ordered SnS$_{1.25}$Se$_{0.5}$Te$_{0.25}$ (P3m1, #156) by BEEF-vdW -> average DOS within approximately ±0.4 eV of the Fermi level 0.162 states/eV per atom
Y$_{2}$AgMg (Fm$\bar{3}$m, #225) by LAK -> average DOS within approximately ±0.4 eV of the Fermi level 0.880 states/eV per atom
ordered Ta$_{0.5}$Nb$_{0.5}$S$_{2}$ (P3m1, #156), superlattice with a 4 + 4 repeat by optB86b-vdW -> average DOS within approximately ±0.4 eV of the Fermi level 0.560 states/eV per atom
Fe3CuBi2Sb2Te4 (Pm), 1 + 1 superlattice by AM05 (remark: not the ground state) -> average DOS within approximately ±0.4 eV of the Fermi level 0.956 states/eV per atom, spin polarisation near the Fermi level -76.51 %, largest on-site spin moment 2.785 μB
Au$_{2}$NiGa (I4/mmm, #139) by rMGGAC -> average DOS within approximately ±0.4 eV of the Fermi level 0.485 states/eV per atom
fluorite-type PtAl$_{2}$ by HSE -> average DOS within approximately ±0.4 eV of the Fermi level 0.337 states/eV per atom, arithmetic mean of the Voigt and Reuss shear moduli 41.51 GPa, VRH Young's modulus 113.3 GPa, elastic stiffness coefficient c$_{11}$ 186.5 GPa, elastic stiffness coefficient c$_{12}$ 116.8 GPa, elastic stiffness coefficient c$_{44}$ 46.63 GPa
Zr4SiGe (P4/nbm), 1 + 1 superlattice by HSE -> average DOS within approximately ±0.4 eV of the Fermi level 0.348 states/eV per atom
Ir$_{2}$Si (Pnma, #62) by optB86b-vdW -> average DOS within approximately ±0.4 eV of the Fermi level 0.499 states/eV per atom
LaCoSi3 (I4mm) by GGA-PBEsol -> average DOS within approximately ±0.4 eV of the Fermi level 0.367 states/eV per atom
YPt$_{2}$Ga$_{2}$ (P4/nmm, #129) by AM05 -> average DOS within approximately ±0.4 eV of the Fermi level 0.507 states/eV per atom
MnCo$_{3}$Ga$_{4}$ (P4/mmm, #123) by GGA-PBEsol -> average DOS within approximately ±0.4 eV of the Fermi level 0.533 states/eV per atom, spin polarisation near the Fermi level -4.53 %, largest on-site spin moment 2.371 μB, magnetocrystalline anisotropy energy (MAE, easy axis positive) 0.059 meV per atom, uniaxial magnetocrystalline anisotropy constant K$_{u}$ (positive for easy axis) 0.797 MJ/m³, orbital moment m$_{orb}$ of the most strongly magnetic element 0.026 μB
NiPdB (P4/mbm, #127), superlattice with a 1 + 1 repeat by HSE -> average DOS within approximately ±0.4 eV of the Fermi level 0.342 states/eV per atom
TaPdPtNi (P4/nmm, #129), superlattice with a 1 + 1 repeat by r²SCAN -> average DOS within approximately ±0.4 eV of the Fermi level 0.448 states/eV per atom
TaMoC$_{2}$ (P$\bar{6}$m2, #187), superlattice with a 2 + 2 repeat by optB88-vdW -> average DOS within approximately ±0.4 eV of the Fermi level 0.487 states/eV per atom
Lu (P63/mmc) by DFT-LDA -> average DOS within approximately ±0.4 eV of the Fermi level 1.534 states/eV per atom
PdRu (P$\bar{6}$m2, #187), superlattice with a 3 + 3 repeat by r²SCAN -> average DOS within approximately ±0.4 eV of the Fermi level 1.048 states/eV per atom
ordered CoSi$_{0.5}$Ge$_{0.5}$ (Pm, #6), superlattice with a 4 + 4 repeat by r²SCAN -> average DOS within approximately ±0.4 eV of the Fermi level 0.540 states/eV per atom
ordered Ba$_{0.5}$Sr$_{0.5}$NiZnSi$_{2}$ (C222, #21) by HSE -> average DOS within approximately ±0.4 eV of the Fermi level 0.357 states/eV per atom
PdCuTe$_{2}$Se$_{2}$ (P2/m, #10), superlattice with a 1 + 1 repeat by optB88-vdW -> average DOS within approximately ±0.4 eV of the Fermi level 0.544 states/eV per atom
1T-PdSe$_{2}$ by DFT-LDA -> average DOS within approximately ±0.4 eV of the Fermi level 0.400 states/eV per atom
CrIr3 (Pm-3m) by GGA-PBEsol -> average DOS within approximately ±0.4 eV of the Fermi level 0.757 states/eV per atom, spin polarisation near the Fermi level 35.80 %, largest on-site spin moment 1.566 μB, magnetocrystalline anisotropy energy (MAE, easy axis positive) 0.000 meV per atom, uniaxial magnetocrystalline anisotropy constant K$_{u}$ (positive for easy axis) 0.000 MJ/m³, orbital moment m$_{orb}$ of the most strongly magnetic element 0.046 μB
Au3GaTe4 (I-42m) by HSE -> average DOS within approximately ±0.4 eV of the Fermi level 0.440 states/eV per atom
CaCe3S4 (Cmmm) by GGA-PBEsol -> average DOS within approximately ±0.4 eV of the Fermi level 2.875 states/eV per atom, spin polarisation near the Fermi level 49.96 %, largest on-site spin moment 0.704 μB
CrMoP$_{2}$ (P$\bar{6}$m2, #187), superlattice with a 2 + 2 repeat by r²SCAN -> average DOS within approximately ±0.4 eV of the Fermi level 0.503 states/eV per atom
Ti$_{3}$Ag$_{3}$Pt$_{2}$ (R$\bar{3}$m, #166), superlattice with a 2 + 2 repeat by r²SCAN (remark: doubtful) -> average DOS within approximately ±0.4 eV of the Fermi level 0.895 states/eV per atom
VCoSiGe (Pmm2, #25), superlattice with a 1 + 1 repeat by DFT-LDA -> average DOS within approximately ±0.4 eV of the Fermi level 0.813 states/eV per atom
Pt2B (P63/mmc) by r²SCAN -> average DOS within approximately ±0.4 eV of the Fermi level 0.490 states/eV per atom
Ta$_{2}$Pd$_{5}$Ir$_{5}$ (P2/m, #10), superlattice with a 1 + 1 repeat by r²SCAN -> average DOS within approximately ±0.4 eV of the Fermi level 0.775 states/eV per atom
ordered Ba$_{0.5}$Ca$_{0.5}$Si$_{2}$ (P6/mmm, #191), superlattice with a 1 + 1 repeat by vdW-DF -> average DOS within approximately ±0.4 eV of the Fermi level 0.535 states/eV per atom
1T-NbTe$_{2}$ by HSE06+D3(BJ) -> average DOS within approximately ±0.4 eV of the Fermi level 0.480 states/eV per atom
ScCu$_{2}$Ga$_{3}$ (P6/mmm, #191) by r2SCAN-L -> average DOS within approximately ±0.4 eV of the Fermi level 0.306 states/eV per atom
Mg$_{2}$CoRhGa$_{3}$ (P2/m, #10), superlattice with a 2 + 2 repeat by GGA-PBEsol -> average DOS within approximately ±0.4 eV of the Fermi level 0.470 states/eV per atom